Relaxed structures from a DFT study of Ta substituting for Co at the coincidence interface of Si-terminated CoSi2(111) with N-terminated WC-type TaN(0001)

They can include metastable forms and reference structures, such as a clean host or a free molecule. Learned potentials proposed many of the starting structures, and made any amorphous part.

A slab (Co34N48Si70Ta37), relaxed in r2SCAN with the first 45 atoms held:
189
Lattice="9.3964 3.255 0 -7.5171 6.51 0 0 0 36.38" pbc="T T F"
Ta 7.834 2.741 13.385
Ta 1.243 6.477 13.397
Ta -1.62 7.061 13.447
Ta -4.402 7.584 13.423
Ta 0.34 1.654 13.502
Ta 5.021 3.206 13.506
Ta 2.19 3.766 13.502
Ta -0.641 4.386 13.514
Ta -3.502 4.877 13.504
Ta 6.88 5.431 13.491
Ta 4.037 5.917 13.502
Ta 3.084 8.672 13.487
N -1.221 1.073 14.719
N 1.466 8.096 14.665
N -2.223 3.815 14.759
N 5.325 4.849 14.752
N -0.349 6.086 14.77
N -5.903 7.038 14.83
N 4.295 7.526 14.759
N -1.121 8.677 14.821
N 3.455 2.626 14.873
N 0.604 3.313 14.901
N 2.375 5.402 14.858
N -3.159 6.54 14.853
Si 0.085 7.573 15.648
Si -4.241 7.507 15.932
Si 1.646 4.193 16.083
Si -0.588 0.895 16.301
Si -2.207 4.074 16.448
Si 5.314 4.475 16.415
Si 3.679 7.435 16.369
Co -2.213 6.383 16.715
Co -6.064 6.495 16.767
Co 6.92 2.899 16.895
Co 3.489 3.047 16.857
Co 1.75 6.306 16.904
Co -0.223 3.015 17.001
Co 5.385 6.49 17.513
Si -0.274 5.268 17.642
Si -4.089 5.486 17.621
Si 1.522 8.485 17.634
Si -2.158 1.924 17.802
Si 5.203 1.877 17.822
Si 1.625 2.029 17.787
Si 3.479 5.184 17.825
Ta 0.925 4.872 5.384
N 0.612 3.263 6.307
N 2.477 5.412 6.303
N -0.321 5.949 6.298
N 1.539 0.57 6.489
N -1.255 1.112 6.49
N 3.401 2.732 6.506
N -2.178 3.807 6.514
N 5.277 4.881 6.5
N -3.125 6.493 6.489
N 4.342 7.572 6.494
N 1.541 8.096 6.493
N -1.259 8.647 6.481
Ta 7.82 2.718 7.529
Ta 4.998 3.236 7.544
Ta -4.392 7.586 7.541
Ta 3.107 8.687 7.54
Ta 0.302 1.663 7.613
Ta -3.473 4.864 7.553
Ta 6.861 5.424 7.559
Ta 4.018 5.949 7.616
Ta -1.555 7.019 7.598
Ta 2.187 3.781 7.703
Ta -0.658 4.327 7.704
Ta 1.238 6.52 7.691
N 1.541 0.539 9.129
N 6.238 2.163 9.12
N 3.429 2.708 9.149
N 8.13 4.344 9.13
N 5.307 4.884 9.141
N 2.488 5.414 9.149
N -0.331 5.957 9.142
N -3.151 6.504 9.127
N 4.37 7.58 9.136
N 1.551 8.134 9.132
N 0.61 3.256 9.157
N -2.212 3.794 9.156
Ta 7.813 2.715 10.529
Ta -1.591 7.049 10.546
Ta -4.405 7.585 10.546
Ta 0.296 1.625 10.567
Ta 4.998 3.252 10.56
Ta 2.18 3.788 10.585
Ta -0.651 4.335 10.59
Ta -3.47 4.874 10.568
Ta 6.872 5.424 10.57
Ta 4.06 5.959 10.574
Ta 1.236 6.505 10.556
Ta 3.117 8.674 10.55
N 1.541 0.534 11.996
N -1.256 1.105 11.986
N 6.25 2.165 11.971
N 3.443 2.704 12.005
N 0.612 3.265 12.027
N -2.219 3.806 12.028
N 5.311 4.866 12.019
N 2.493 5.402 11.999
N -0.344 5.972 11.983
N -3.158 6.495 11.986
N 4.349 7.583 12.014
N 1.552 8.136 11.951
Si 7.143 2.968 19.211
Si -5.999 6.289 19.153
Si -2.169 6.251 19.15
Si 1.559 6.273 19.192
Si -0.303 3.005 19.267
Si 3.427 3.012 19.25
Si 5.279 6.148 19.615
Co -4.085 5.132 19.863
Co 1.535 8.441 19.933
Co 1.575 1.894 20.032
Co 5.275 1.871 20.039
Co -0.323 5.187 19.95
Co 3.376 5.139 20.094
Co 7.214 5.126 20.057
Si -0.297 0.814 20.798
Si 5.301 4.009 20.846
Si -2.174 4.092 20.78
Si 1.505 4.061 20.81
Si -4.099 7.283 20.793
Si -0.328 7.336 20.774
Si 3.385 7.363 20.786
Si 1.554 1.895 22.338
Si 5.302 1.885 22.345
Si -4.093 5.144 22.261
Si -0.333 5.166 22.292
Si 1.54 8.422 22.289
Si 3.412 5.145 22.377
Si 7.181 5.146 22.359
Co -0.332 0.816 23.093
Co -2.215 4.077 23.061
Co 1.528 4.068 23.099
Co 5.296 4.058 23.112
Co -4.089 7.29 23.083
Co -0.323 7.326 23.07
Co 3.419 7.338 23.074
Si -5.978 6.237 23.847
Si -2.204 6.234 23.849
Si 5.3 6.245 23.841
Si -0.345 2.983 23.86
Si 3.412 2.961 23.851
Si 7.187 2.978 23.852
Si 1.546 6.243 23.857
Si -0.337 0.825 25.399
Si -2.223 4.068 25.359
Si 1.545 4.054 25.382
Si 5.304 4.061 25.402
Si -4.076 7.309 25.393
Si -0.323 7.326 25.366
Si 3.411 7.313 25.388
Co -5.971 6.235 26.141
Co 5.306 6.237 26.144
Co -0.346 3.003 26.173
Co 3.419 2.974 26.151
Co 7.186 2.973 26.152
Co -2.182 6.229 26.164
Co 1.53 6.215 26.17
Si 1.538 1.883 26.924
Si 5.299 1.899 26.922
Si -0.331 5.146 26.935
Si 3.435 5.147 26.919
Si 7.179 5.137 26.921
Si -4.093 5.157 26.912
Si 1.559 8.401 26.919
Si 3.435 2.966 28.443
Si 7.188 2.987 28.443
Si -5.97 6.231 28.445
Si -2.167 6.223 28.448
Si 5.293 6.227 28.439
Si -0.348 3.024 28.458
Si 1.516 6.196 28.453
Co -2.188 1.902 29.215
Co 1.482 1.909 29.215
Co 5.305 1.859 29.217
Co -4.04 5.192 29.205
Co 3.402 5.161 29.214
Co 1.563 8.335 29.211
Si 3.497 7.345 29.844
Si -4.152 7.361 29.85
Si -0.342 0.731 29.851
Si -2.32 4 29.867
Si 1.65 3.998 29.867
Si 5.304 4.059 29.855
Si -0.328 7.438 29.872

A slab (Co34N48Si70Ta37), relaxed in r2SCAN with the first 45 atoms held:
189
Lattice="9.3964 3.255 0 -7.5171 6.51 0 0 0 36.38" pbc="T T F"
Ta 7.834 2.741 13.385
Ta 1.243 6.477 13.397
Ta -1.62 7.061 13.447
Ta -4.402 7.584 13.423
Ta 0.34 1.654 13.502
Ta 5.021 3.206 13.506
Ta 2.19 3.766 13.502
Ta -0.641 4.386 13.514
Ta -3.502 4.877 13.504
Ta 6.88 5.431 13.491
Ta 4.037 5.917 13.502
Ta 3.084 8.672 13.487
N -1.221 1.073 14.719
N 1.466 8.096 14.665
N -2.223 3.815 14.759
N 5.325 4.849 14.752
N -0.349 6.086 14.77
N -5.903 7.038 14.83
N 4.295 7.526 14.759
N -1.121 8.677 14.821
N 3.455 2.626 14.873
N 0.604 3.313 14.901
N 2.375 5.402 14.858
N -3.159 6.54 14.853
Si 0.085 7.573 15.648
Si -4.241 7.507 15.932
Si 1.646 4.193 16.083
Si -0.588 0.895 16.301
Si -2.207 4.074 16.448
Si 5.314 4.475 16.415
Si 3.679 7.435 16.369
Co -2.213 6.383 16.715
Co -6.064 6.495 16.767
Co 6.92 2.899 16.895
Co 3.489 3.047 16.857
Co 1.75 6.306 16.904
Co -0.223 3.015 17.001
Co 5.385 6.49 17.513
Si -0.274 5.268 17.642
Si -4.089 5.486 17.621
Si 1.522 8.485 17.634
Si -2.158 1.924 17.802
Si 5.203 1.877 17.822
Si 1.625 2.029 17.787
Si 3.479 5.184 17.825
N 1.542 0.548 6.513
N 6.242 2.172 6.504
N 3.427 2.716 6.516
N 0.609 3.262 6.521
N -2.211 3.803 6.524
N 8.124 4.349 6.513
N 5.307 4.887 6.523
N 2.492 5.427 6.514
N -0.333 5.969 6.507
N -3.156 6.51 6.512
N 4.364 7.598 6.52
N 1.545 8.142 6.5
Ta 3.112 1.078 7.578
Ta 0.295 1.626 7.587
Ta 7.812 2.709 7.564
Ta 4.995 3.249 7.584
Ta 2.177 3.792 7.588
Ta -0.644 4.336 7.591
Ta -3.465 4.875 7.592
Ta 6.874 5.423 7.594
Ta 4.058 5.961 7.593
Ta 1.237 6.503 7.567
Ta -1.587 7.045 7.571
Ta 3.113 8.674 7.578
N 1.546 0.539 9.144
N 6.243 2.166 9.133
N 3.429 2.708 9.148
N 8.127 4.347 9.144
N 2.493 5.413 9.145
N -0.334 5.957 9.137
N -3.154 6.499 9.143
N 1.551 8.132 9.128
N 0.609 3.253 9.154
N -2.212 3.794 9.157
N 5.308 4.878 9.156
N 4.368 7.585 9.152
Ta 7.815 2.714 10.536
Ta 1.236 6.502 10.54
Ta -1.587 7.046 10.549
Ta 3.113 1.078 10.553
Ta 0.297 1.63 10.57
Ta 4.996 3.251 10.568
Ta 2.177 3.79 10.571
Ta -0.647 4.337 10.576
Ta -3.468 4.873 10.576
Ta 6.873 5.427 10.578
Ta 4.056 5.958 10.577
Ta 3.114 8.674 10.558
N 1.54 0.534 12.001
N -1.255 1.105 11.991
N 6.249 2.165 11.976
N 3.439 2.707 12.006
N 0.612 3.267 12.024
N -2.214 3.808 12.03
N 5.311 4.867 12.024
N 2.49 5.401 11.996
N -0.342 5.971 11.979
N -3.158 6.495 11.992
N 4.35 7.582 12.02
N 1.55 8.13 11.952
Si 7.144 2.964 19.212
Si -2.167 6.247 19.15
Si -5.997 6.287 19.152
Si 1.562 6.267 19.196
Si -0.303 2.999 19.267
Si 3.427 3.008 19.252
Si 5.281 6.14 19.614
Co -4.083 5.125 19.857
Co -0.322 5.18 19.948
Co 1.539 8.439 19.932
Co 1.573 1.889 20.033
Co 5.274 1.866 20.038
Co 3.377 5.132 20.099
Co 7.214 5.117 20.059
Si -0.298 0.81 20.808
Si -2.174 4.085 20.776
Si 1.506 4.055 20.817
Si -4.101 7.276 20.786
Si -0.325 7.332 20.762
Si 3.386 7.357 20.782
Si 5.3 4.003 20.854
Si 1.542 1.888 22.34
Si 5.297 1.877 22.345
Si -4.089 5.137 22.252
Si -0.326 5.152 22.29
Si 1.549 8.419 22.289
Si 3.414 5.134 22.383
Si 7.183 5.13 22.363
Co -0.315 7.32 23.046
Co -0.336 0.809 23.113
Co 5.298 4.045 23.128
Co -2.21 4.059 23.052
Co 1.53 4.051 23.11
Co -4.108 7.287 23.074
Co 3.43 7.332 23.069
Si -2.202 6.227 23.793
Si 1.55 6.235 23.84
Si 5.307 6.234 23.845
Si -0.347 2.98 23.89
Si 3.412 2.95 23.874
Si 7.189 2.958 23.868
Si -5.984 6.225 23.874
Si -0.322 7.295 25.348
Si -0.334 0.828 25.42
Si 1.561 4.044 25.405
Si 5.314 4.043 25.412
Si -2.217 4.06 25.358
Si -4.131 7.308 25.377
Si 3.427 7.306 25.375
Co -2.232 6.236 26.063
Co 1.551 6.212 26.138
Co 3.429 2.947 26.192
Co 7.197 2.936 26.172
Co -0.339 3.032 26.22
Co -5.992 6.212 26.193
Co 5.311 6.224 26.155
Si 5.31 1.889 26.936
Si -4.102 5.128 26.918
Si 3.444 5.119 26.924
Si 7.196 5.14 26.915
Si 1.526 1.884 26.96
Si -0.352 5.207 27.028
Si 1.55 8.364 26.972
Si -2.313 6.274 28.255
Si 7.21 2.93 28.427
Si 1.656 6.171 28.382
Si 5.348 6.221 28.449
Si 3.439 2.926 28.498
Si -0.35 3.109 28.534
Si -5.977 6.176 28.5
Co 1.492 1.87 29.233
Co 3.487 5.101 29.228
Co 7.208 5.081 29.184
Co -3.984 5.156 29.264
Co 1.542 8.249 29.333
Co -2.169 8.277 29.315
Si -0.346 0.729 29.849
Ta -0.437 5.642 29.754
Si 5.354 4.001 29.855
Si -4.189 7.324 29.884
Si 3.558 7.289 29.882
Si 1.587 4 29.962
Si -2.261 3.847 30.052
Si -0.321 8.102 30.523

A slab (Co34N48Si70Ta37), relaxed in r2SCAN with the first 45 atoms held:
189
Lattice="9.3964 3.255 0 -7.5171 6.51 0 0 0 36.38" pbc="T T F"
Ta 7.834 2.741 13.385
Ta 1.243 6.477 13.397
Ta -1.62 7.061 13.447
Ta -4.402 7.584 13.423
Ta 0.34 1.654 13.502
Ta 5.021 3.206 13.506
Ta 2.19 3.766 13.502
Ta -0.641 4.386 13.514
Ta -3.502 4.877 13.504
Ta 6.88 5.431 13.491
Ta 4.037 5.917 13.502
Ta 3.084 8.672 13.487
N -1.221 1.073 14.719
N 1.466 8.096 14.665
N -2.223 3.815 14.759
N 5.325 4.849 14.752
N -0.349 6.086 14.77
N -5.903 7.038 14.83
N 4.295 7.526 14.759
N -1.121 8.677 14.821
N 3.455 2.626 14.873
N 0.604 3.313 14.901
N 2.375 5.402 14.858
N -3.159 6.54 14.853
Si 0.085 7.573 15.648
Si -4.241 7.507 15.932
Si 1.646 4.193 16.083
Si -0.588 0.895 16.301
Si -2.207 4.074 16.448
Si 5.314 4.475 16.415
Si 3.679 7.435 16.369
Co -2.213 6.383 16.715
Co -6.064 6.495 16.767
Co 6.92 2.899 16.895
Co 3.489 3.047 16.857
Co 1.75 6.306 16.904
Co -0.223 3.015 17.001
Co 5.385 6.49 17.513
Si -0.274 5.268 17.642
Si -4.089 5.486 17.621
Si 1.522 8.485 17.634
Si -2.158 1.924 17.802
Si 5.203 1.877 17.822
Si 1.625 2.029 17.787
Si 3.479 5.184 17.825
N 1.542 0.548 6.513
N 6.242 2.172 6.504
N 3.427 2.716 6.516
N 0.609 3.262 6.521
N -2.211 3.803 6.524
N 8.124 4.349 6.513
N 5.307 4.886 6.523
N 2.492 5.427 6.514
N -0.333 5.969 6.507
N -3.156 6.51 6.512
N 4.364 7.598 6.52
N 1.545 8.142 6.5
Ta 3.112 1.078 7.578
Ta 0.295 1.626 7.587
Ta 7.812 2.709 7.564
Ta 4.995 3.249 7.584
Ta 2.177 3.792 7.588
Ta -0.644 4.336 7.591
Ta -3.465 4.875 7.592
Ta 6.874 5.423 7.594
Ta 4.058 5.961 7.593
Ta 1.237 6.503 7.567
Ta -1.587 7.045 7.571
Ta 3.113 8.674 7.578
N 1.546 0.539 9.144
N 6.243 2.166 9.133
N 3.429 2.708 9.148
N 8.127 4.347 9.144
N 2.493 5.413 9.145
N -0.334 5.957 9.137
N -3.154 6.499 9.143
N 1.551 8.132 9.128
N 0.609 3.253 9.154
N -2.212 3.794 9.157
N 5.308 4.878 9.156
N 4.368 7.585 9.152
Ta 7.815 2.714 10.536
Ta 1.236 6.502 10.54
Ta -1.587 7.046 10.549
Ta 3.113 1.078 10.553
Ta 0.297 1.63 10.57
Ta 4.996 3.251 10.568
Ta 2.177 3.79 10.571
Ta -0.647 4.336 10.576
Ta -3.468 4.873 10.576
Ta 6.873 5.427 10.578
Ta 4.056 5.958 10.577
Ta 3.114 8.673 10.558
N 1.54 0.534 12.001
N -1.255 1.105 11.991
N 6.249 2.165 11.976
N 3.439 2.707 12.006
N 0.612 3.267 12.024
N -2.214 3.808 12.03
N 5.311 4.867 12.024
N 2.49 5.401 11.996
N -0.342 5.971 11.979
N -3.158 6.495 11.992
N 4.35 7.582 12.02
N 1.55 8.13 11.952
Si 7.145 2.967 19.21
Si -2.166 6.25 19.152
Si -5.998 6.284 19.153
Si 1.56 6.267 19.195
Si -0.305 3.003 19.268
Si 3.429 3.008 19.253
Si 5.278 6.139 19.613
Co -4.083 5.124 19.852
Co 1.535 8.436 19.929
Co 1.573 1.89 20.029
Co 5.28 1.872 20.041
Co -0.324 5.183 19.958
Co 3.376 5.13 20.097
Co 7.212 5.121 20.06
Si -0.3 0.808 20.791
Si -2.176 4.086 20.787
Si 1.504 4.057 20.818
Si -4.097 7.276 20.771
Si -0.327 7.333 20.777
Si 3.386 7.357 20.777
Si 5.3 4.009 20.864
Si -4.084 5.137 22.245
Si 1.545 1.891 22.335
Si -0.332 5.159 22.303
Si 1.545 8.41 22.283
Si 5.309 1.89 22.351
Si 3.414 5.134 22.381
Si 7.174 5.141 22.365
Co -4.088 7.29 23.047
Co -0.346 0.804 23.084
Co -2.215 4.066 23.073
Co 1.529 4.056 23.111
Co 5.294 4.063 23.146
Co -0.316 7.323 23.076
Co 3.434 7.325 23.055
Si -5.974 6.231 23.805
Si -2.204 6.231 23.832
Si 1.556 6.237 23.849
Si 3.414 2.948 23.864
Si -0.348 2.972 23.872
Si 7.18 2.97 23.88
Si 5.302 6.245 23.888
Si -4.081 7.297 25.349
Si -0.372 0.805 25.384
Si -2.191 4.052 25.382
Si 1.553 4.052 25.402
Si 5.307 4.09 25.438
Si -0.326 7.31 25.38
Si 3.424 7.323 25.36
Co -5.99 6.243 26.073
Co -2.204 6.216 26.132
Co 3.432 2.941 26.168
Co -0.328 2.957 26.19
Co 7.167 2.959 26.199
Co 1.557 6.231 26.156
Co 5.307 6.298 26.221
Si 1.549 1.895 26.94
Si -0.31 5.126 26.925
Si 3.441 5.147 26.914
Si 1.539 8.388 26.928
Si 5.307 1.861 26.968
Si 7.169 5.145 26.956
Si -4.107 5.215 27.028
Si -6.07 6.279 28.265
Si 3.451 2.94 28.424
Si -2.1 6.179 28.377
Si 1.591 6.228 28.45
Si -0.318 2.935 28.498
Si 7.18 2.928 28.502
Si 5.292 6.38 28.537
Co -0.271 5.11 29.229
Co 3.455 5.092 29.183
Co 7.131 5.133 29.23
Co 1.59 1.778 29.318
Co -2.216 8.256 29.332
Co 1.652 8.417 29.274
Si 5.293 3.99 29.846
Ta -4.181 5.654 29.754
Si -0.431 0.822 29.886
Si 1.599 4.013 29.856
Si -0.2 7.295 29.886
Si -2.168 4.003 29.969
Si 3.383 7.116 30.051
Si 3.44 1.607 30.523
